Computed values

Q: What does ωB97M-V//ωB97X-D3(BJ) give for the gas-phase dissociation InEtCl2⁺ → InCl2 + C2H5⁺ (remark: not checked against measurements)?
A: The E_diss at 0 K is 1.19 eV.

Task: estimate the ωB97M-V//ωB97X-D3(BJ) result for the gas-phase dissociation SiHMeCl⁺ → SiHMe⁺ + Cl (remark: not checked against measurements).
Answer: E_diss at 0 K 4.86 eV

Task: estimate the ωB97M-V//ωB97X-D3(BJ) result for the gas-phase dissociation BF2Br⁺ → BFBr⁺ + F (remark: not checked against measurements).
Answer: E_diss at 0 K 3.47 eV

Q: What does ωB97M-V//ωB97X-D3(BJ) give for the dissociation of Zr(GeH3)Cl3⁺ into ZrCl3⁺ and GeH3 in the gas phase (remark: not checked against measurements)?
A: The E_diss at 0 K is 1.32 eV.